DFT results

crystal & space group & method & result \\
\hline
CsRbSiTeS2 & C2/m & HSE06 & calculated least direct gap 3.11 eV; calculated band gap with spin-orbit coupling 2.86 eV; calculated least direct gap with spin-orbit coupling 3.01 eV \\
Y2Cl3 & C2/m, No. 12 & r2SCAN+rVV10 & gap slope with pressure -26.4 meV/GPa; calculated gap slope with log volume 0.91 eV; calculated least direct gap slope with log volume 0.41 eV; hydrostatic bulk modulus 34.5 GPa \\